Calculated properties

Within r2SCAN-D4//PBE0-D3(BJ), the gas-phase reaction Ti(OMe)4(NH2Me) → Ti(OMe)4 + MeNH2 (remark: not checked against measurements) is found to have a bond strength as the dissociation enthalpy at T = 298 K of 56.3 kJ/mol. an m-ZrO2 (111) slab in vacuum (P21/c, 5 cation layers) (49 Å² surface cell, 1 × (one O swapped for 2 F) on each of the top and bottom faces) was studied in r2SCAN+rVV10 (remark: the same calculation in HSE06 missed its lab check; the k-mesh can miss a band edge), where its ionisation energy I from bulk E_v (mean of top and bottom faces) equals 7.92 eV. the N atom occupying a grain-boundary interstice in hcp Ru, asymmetric 70° boundary, (10 -6 -4 1)/(8 -6 -2 -9) (ML-potential energy ranking 118 of 130 (1 = lowest energy), solute loading 0.99 atoms per nm²) was studied in r2SCAN, where its shortest N-Ru contact equals 1.87 Å, its q_Bader(N solute) equals -1.00 e and its volume of the N solute's Voronoi cell equals 9.9 Å^3. Within ωB97M-V//ωB97X-D3(BJ), the gas-phase dissociative electron attachment e⁻ + HN3 → N2H⁻ (as loosely held pieces) + N (parent molecule: hydrazoic acid) (remark: not checked against measurements) is found to have a thermodynamic energy threshold E_thr at 0 K of 3.26 eV. Within DD-PBE0, holes self-trapped as a peroxide in the +2 charge state in amorphous indium gallium oxide (In:Ga atomic ratio 3:1) (localized within a few Å of an O site at the valence band maximum, originally coordinated by three In at 2.02, 2.05 and 2.10 Å) (remark: a learned potential made the glass; not checked against measurements, and a related check on crystals missed; a single hole may be bound too weakly; one site in one model) is found to have an effective electron correlation energy (U) of -0.83 eV. isobutene adsorbed on bare Cu(111) (non-dissociative adsorption, θ = 1.14 nm⁻²) was studied in r2SCAN+rVV10, where its q_ads (Bader, net) equals 0.03 e and its work function shift upon adsorption equals -1.02 eV. Within HSE06 (partly with r2SCAN force constants) + T-matrix and Boltzmann transport, N on O's site in wurtzite BeO [P63mc] (neutral, 1 unpaired electron, 1e20 defects/cm³, 300 K, relaxation-time approximation) (remark: the same calculation in r2SCAN missed its lab check; leaves out scattering by the defect's spin or reorientation) is found to have a phonon frequency at 50% cumulative lattice thermal conductivity of 10 THz and a phonon MFP Λ at κ_cum/κ_L = 50% of 61 nm. Within PBEsol, Ga0.75Sc0.25N in the NaCl (B1) structure containing 4.17% boron on the metal sites (cell and ions relaxed to zero stress, single Ga34Sc12B2N48 SQS cell) (remark: the same calculation in r2SCAN+rVV10 missed its lab check) is found to have an energy relative to the wurtzite-type (B4) structure of 428.1 meV per formula unit.